{"compound": "CoNiSi₄", "space_group": "#166", "system": "[0001] axis strained uniaxially by -0.8%", "method": "DFT (PBE)", "strain averaged over the two transverse directions [%]": 0.191}
{"compound": "BeCd2ZnSe4", "space_group": "Pm", "system": "+1.5% biaxial strain in the (100) plane", "method": "mBJ", "electron effective mass m* [mₑ]": 0.20}
{"compound": "CuCoNi₂Al₄", "space_group": "#47", "system": "uniaxially strained by +2% along [010], zero transverse strain", "method": "PET-OMat-S (machine-learned potential)", "elastic strain energy [meV per atom]": 2.753, "σ (uniaxial, tension positive) [GPa]": 3.496}
{"compound": "Li2HfWO6", "space_group": "C2", "system": "+1.6% uniaxial strain along [001]", "method": "CHGNet 0.3.0 (machine-learned potential)", "volume [Å^3/atom]": 12.9}
{"compound": "HfSnS₃O", "space_group": "#8", "system": "uniaxially strained by +3.6% along [010], zero transverse strain", "method": "DFT (PBE)", "direction-averaged hole mass m_h (harmonic mean) [mₑ]": 1.179, "elastic strain energy [meV per atom]": 10.64, "σ (uniaxial, tension positive) [GPa]": 4.285}
{"compound": "HfPdSi", "space_group": "#62", "system": "under 15 GPa pressure", "method": "PBE0+D3(BJ)-ATM", "calculated band gap E_g [eV]": 0.00}
{"compound": "hafnium silicate (HfSiO₄)", "space_group": "#216", "system": "biaxially strained by +2% in the (111) plane", "method": "DFT-LDA", "electron effective mass m* [mₑ]": 0.65}
{"compound": "Mn2AsP2", "space_group": "P63/mmc", "system": "+2.25% biaxial strain in the (11-20) plane, other dimensions held", "method": "rev-vdW-DF2", "near-Fermi-level density of states (DOS, window half-width ≈ 0.2 eV) [states/eV per atom]": 0.756, "elastic strain energy [meV per atom]": 11.52, "mean biaxial stress (tension positive) [GPa]": 6.037}
{"compound": "Cs₃TiF₇", "space_group": "#127", "system": "biaxially strained by -2.4% in the (001) plane", "method": "DFT (PBE)", "remark": "doubtful", "electron effective mass m* [mₑ]": 8.49}
{"compound": "Al₄TeSeS₂", "space_group": "#156", "system": "P3m1 chemical order, 25% hetero-pairs", "method": "PBE+D3(BJ)", "volume [Å^3/atom]": 24.3}
{"compound": "GeMo₃C₃Sn", "space_group": "#156", "method": "DFT (PBE)", "calculated band gap E_g [eV]": 0.00}
{"compound": "In3GaSe4", "space_group": "P3m1", "method": "DFT-LDA", "remark": "doubtful: it includes the strain energy of another functional's geometry", "E_f [eV per atom]": -0.46}